{"formula": "Ga5AlAs2Sb4", "sg": "Pm", "case": "Si substituting for Sb (site 2 of 4), 25% Si", "xc": "PBEsol+D3", "calculated electronic gap between occupied and empty levels [eV]": 0.000}